LiF5 [No. 141]
functional: PBE0
theoretical band gap: 2.6 eV